At the r2SCAN level, HfLi₂ in P6/mmm shows a ρ0λ within the basal plane of 16.98 10⁻¹⁶ Ω m² and a ρλ figure of merit for c-axis transport of 10.85 10⁻¹⁶ Ω m².

According to PBEsol, NbP in R3m (lattice fixed to that of ZrP) has a ρ0λ within the basal plane of 10.53 10⁻¹⁶ Ω m² and a ρλ figure of merit for c-axis transport of 7.255 10⁻¹⁶ Ω m².

According to r2SCAN, Y₂CoCuC in P4/mmm (lattice fixed to that of Y₂CoPdC) has a ρ0λ within the basal plane of 20.81 10⁻¹⁶ Ω m² and a ρλ figure of merit for c-axis transport of 11.16 10⁻¹⁶ Ω m².

At the PBEsol level, V2SiSb3 in P-4m2 shows a ρ0λ within the basal plane of 24.37 10⁻¹⁶ Ω m², a ρλ figure of merit for c-axis transport of 31.80 10⁻¹⁶ Ω m², a Poisson's ratio (Hill) of 0.257, an aggregate compressional wave velocity VP of 5.265 km s⁻¹, a polycrystalline transverse sound velocity of 3.012 km s⁻¹ and a ΘD (elastic) of 379.6 K.

According to r2SCAN, SrNiGe₂ in R3̄m has a ρ0λ within the basal plane of 14.38 10⁻¹⁶ Ω m² and a ρλ figure of merit for c-axis transport of 30.37 10⁻¹⁶ Ω m².

At the r2SCAN level, Zr₂TiSn in P4/mmm shows a ρ0λ within the basal plane of 14.40 10⁻¹⁶ Ω m² and a ρλ figure of merit for c-axis transport of 12.47 10⁻¹⁶ Ω m².

At the r2SCAN level, Mo₂Al in P3̄m1 shows a ρ0λ within the basal plane of 9.029 10⁻¹⁶ Ω m² and a ρλ figure of merit for c-axis transport of 12.22 10⁻¹⁶ Ω m².

According to r2SCAN, YScZr in P3m1 has a ρ0λ within the basal plane of 12.40 10⁻¹⁶ Ω m² and a ρλ figure of merit for c-axis transport of 28.37 10⁻¹⁶ Ω m².

According to PBEsol, WP in I4₁md has a ρ0λ within the basal plane of 10.91 10⁻¹⁶ Ω m², a ρλ figure of merit for c-axis transport of 9.162 10⁻¹⁶ Ω m² and an energy relative to the Pnma phase of 13.03 meV atom⁻¹.

According to PBEsol, SnGe in P-3m1 has a ρ0λ within the basal plane of 32.85 10⁻¹⁶ Ω m² and a ρλ figure of merit for c-axis transport of 58.15 10⁻¹⁶ Ω m².

At the PBEsol level, La₃Cu in P4/mmm shows a ρ0λ within the basal plane of 9.914 10⁻¹⁶ Ω m² and a ρλ figure of merit for c-axis transport of 14.35 10⁻¹⁶ Ω m².

According to r2SCAN+SOC, face-centered cubic Au (+1.5% strain applied along the [001] axis) has a ρ0λ within the basal plane of 8.511 10⁻¹⁶ Ω m² and a ρλ figure of merit for c-axis transport of 8.447 10⁻¹⁶ Ω m².

According to LDA, bcc K (biaxial ε∥ = -2%, (001) plane) has a ρ0λ within the basal plane of 19.00 10⁻¹⁶ Ω m², a ρλ figure of merit for c-axis transport of 19.03 10⁻¹⁶ Ω m², an energy difference ΔE with respect to the unstrained lattice of 1.383 meV atom⁻¹ and an average in-plane stress (tensile positive) of -0.169 GPa.

At the r2SCAN level, NbCd₂Ag in P4/mmm shows a ρ0λ within the basal plane of 9.516 10⁻¹⁶ Ω m² and a ρλ figure of merit for c-axis transport of 17.48 10⁻¹⁶ Ω m².

At the r2SCAN level, HfPdGa₂ in P4/mmm shows a ρ0λ within the basal plane of 10.09 10⁻¹⁶ Ω m² and a ρλ figure of merit for c-axis transport of 12.49 10⁻¹⁶ Ω m².

At the r2SCAN level, Ag₄SnSb in P4mm shows a ρ0λ within the basal plane of 12.08 10⁻¹⁶ Ω m², a ρλ figure of merit for c-axis transport of 20.85 10⁻¹⁶ Ω m², a Poisson's ratio (Hill) of 0.404, an aggregate compressional wave velocity VP of 3.324 km s⁻¹, a polycrystalline transverse sound velocity of 1.337 km s⁻¹ and a ΘD (elastic) of 163.9 K.